{"formula": "Zr-Au-Ag compound Zr6AuAg", "sg": "Pm-3", "xc": "EAM (force field)", "volume [Å³ per atom]": 22.6}
{"formula": "potassium copper chloride KCuCl2", "sg": "I-42d", "case": "-0.75% biaxial strain in the (001) plane", "xc": "DFT-PBEsol", "lowest optical phonon at the zone centre (negative if imaginary) [cm⁻¹]": 46.12, "mean electronic relative permittivity": 3.465, "long-wavelength refractive index (mean over directions)": 1.861}
{"formula": "magnesium cadmium zinc oxide MgCdZnO3", "sg": "P-3m1", "xc": "MACE-MPA-0 (machine-learned potential)", "volume [Å³ per atom]": 11.1}
{"formula": "Hf3TiC2Si2", "sg": "P3m1", "xc": "PET-OMat-S (machine-learned potential)", "bulk modulus [GPa]": 159}
{"formula": "Hf3ZrCN3", "sg": "Pmmm", "xc": "SCAN+rVV10", "density of states within about 0.2 eV of the Fermi level [states/eV per atom]": 0.281}
{"formula": "Mg-Pt-In compound Mg6PtIn2", "sg": "P-62m", "xc": "DFT-r2SCAN", "density [g/cm³]": 4.977, "mean distance to the nearest neighbour [Å]": 2.822, "lattice constant a [Å]": 7.993, "lattice constant c [Å]": 3.441, "mean distance from the Pt site to its 11 nearest neighbours [Å]": 2.867}
{"formula": "Mn3Si", "sg": "Fm-3m", "xc": "DFT-r2SCAN", "remark": "doubtful: the run may have ended in a false, metastable or unconverged electronic or spin state; without LO-TO splitting", "highest zone-center phonon frequency [cm⁻¹]": 380}
{"formula": "francium rhodium fluoride Fr2RhF5", "sg": "P4/mmm", "case": "-2% biaxial strain in the (001) plane", "xc": "DFT-HSE06", "net magnetic moment [μB per atom]": 0.00}
{"formula": "hafnium zirconium tin sulfide HfZrSnS6", "sg": "Cm", "case": "+1% biaxial strain in the (001) plane", "xc": "vdW-DF3-opt1", "calculated band gap [eV]": 0.45}
{"formula": "Ir-Ru compound IrRu3", "sg": "Pmmm", "xc": "DFT-PBEsol", "density of states within about 0.2 eV of the Fermi level [states/eV per atom]": 0.936, "mean Fermi velocity [10⁵ m/s]": 5.808, "Drude plasma energy (mean over directions) [eV]": 9.660, "resistivity times mean free path, ρλ (mean over directions) [10⁻¹⁶ Ω m²]": 4.002}
{"formula": "Ba2AgO2F", "sg": "R-3m", "xc": "DFT-HSE06", "elastic constant C33 [GPa]": 58.33, "elastic constant C44 [GPa]": 12.11, "Poisson's ratio (Hill average)": 0.372, "longitudinal speed of sound in a polycrystal [km/s]": 3.549, "transverse speed of sound in a polycrystal [km/s]": 1.603, "elastic Debye temperature [K]": 189.7}
{"formula": "B11 TiAu", "sg": "P4/nmm", "case": "+1.12% shear strain between [110] and [001]", "xc": "DFT-HSE06", "remark": "without LO-TO splitting", "highest zone-center phonon frequency [cm⁻¹]": 305}